We ran r²SCAN with semicore states on an O atom (bonded to 1 In, 1 Ga and 2 Zn at 1.94 to 2.17 Å) in low-density non-crystalline InGaZnO4 (mass density 5.53 g/cm³) (defect-free, quenched sample 3) (remark: such values missed their lab check; a learned potential made the glass; the sign means little, as η is near 1) and found that its ¹⁷O quadrupole coupling C_Q (eQV_zz/h) is 2.29 MHz.
We ran transition-state theory on rev-vdW-DF2//r²SCAN+rVV10 on the reaction [C2H3O2]* + MoF6 → F* + [C2H3O2]MoF5 at a full inhibitor layer of acetic acid (bound by AcOH + NH2* → C2H3O2* + NH3; 4.3 per nm²) on amorphous Si3N4 with surface densities of 4.3 NH2 and 4.3 NH per nm² (1.16 nm² cell, gas at 10 Pa) (remark: not checked against measurements; from a constrained structure, not a true saddle; its edge-sharing tetrahedra may be unusually reactive; one patch of a glass that a learned potential made; the slab has a lower form; with estimated vibrations) and found that its log10 of the net turnover frequency in s⁻¹ at 250 °C, neglecting competing reactions is -8.2, its log10 of the net turnover frequency in s⁻¹ at 400 °C, neglecting competing reactions is -6.4 and its log10 of the net turnover frequency in s⁻¹ at 550 °C, neglecting competing reactions is -5.3.
When an In atom (with a share of the trapped electrons; neighbours O at 2.10, 2.12, 2.13, 2.28 and 2.44 Å; nearest metal In at 3.20 Å; 2.17 Å from the defect) at an O vacancy (charge 0; the missing O was bonded to 2 In and 2 Zn; nearest metals In at 1.8 Å, In at 2.2 Å, Zn at 2.4 Å, Zn at 3.0 Å and Zn at 3.4 Å) in amorphous phase of In-Ga-Zn-O with 1:1:4 cation stoichiometry is calculated with HSE06 ΔSCF on r²SCAN geometries (remark: not checked against measurements; a learned potential made the glass; it may ionize in a larger cell), the In 3d chemical shift in binding energy, referenced to the average of all In sites in the defect-free film is -0.43 eV.
We ran PBE0-D3(BJ)//ωB97X-D3(BJ) on e + InH3(C2H4) → H + InH2(C2H4)+ + 2e (dissociative ionization, gas phase) (remark: not checked against measurements) and found that its reaction threshold energy from thermochemistry at 0 K is 8.99 eV.
We ran HISS on oxygen vacancy near the a-Al2O3/a-SiO2 interface (2.1 Å into the amorphous Al2O3 from interface 1, at a site bonded to 3 Al) (remark: one site in one model; shallow levels aren't counted; a lower structure may be missing) and found that its equilibrium charge state for EF = E_VBM of a-Al2O3 is 2 e and its charge state of lowest formation energy at the conduction band minimum of amorphous Al2O3 is 0.00 e.
We ran DFT-PBEsol on HfO2 with the monoclinic P21/c structure, Ca acceptors on 3.12% of the cation sublattice, O-site vacancies (1.56%) providing charge compensation (clamped to the polar phase's (111) plane at +1% biaxial strain, in its own lowest orientation, one quasi-random Hf31CaO63 cell) (remark: not checked against measurements) and found that its total energy difference with respect to the Pca2_1 ferroelectric film is 22.3 meV per formula unit.
We ran DFT-PBEsol on TiO2 in the rutile structure ((110) film strained 50% of the way to the lattice of SnO2, space group Ima2, the ideal rutile cell's axes a ≤ b, single domain at 0 K and fixed strain) (remark: the same calculation in r2SCAN+rVV10 missed its lab check; the cell is polar, so this may be a frozen ferroelectric's response; its symmetry isn't settled; undoped rutile TiO2 comes out much too soft) and found that its average static permittivity ⟨εs⟩ is 135, its out-of-plane static dielectric constant is 58.4, its static dielectric constant ε0 in the a direction is 136, its total (electronic + ionic) dielectric constant along b is 136 and its static εr along c is 133.
We ran DFT (r2SCAN) on an In atom (bonded to 5 O; 3.05 Å from the defect) at an O vacancy (charge 0; the missing O was bonded to 3 Ga; nearest metals Ga at 1.5 Å, Ga at 1.7 Å, Ga at 2.5 Å, In at 3.0 Å and Ga at 3.3 Å) in amorphous InGaO_x (In/Ga = 1/1) (remark: such values missed their lab check, which had only other elements; a learned potential made the glass) and found that its ¹¹⁵In quadrupolar coupling constant C_Q is 266 MHz and its electric field gradient asymmetry parameter is 0.47.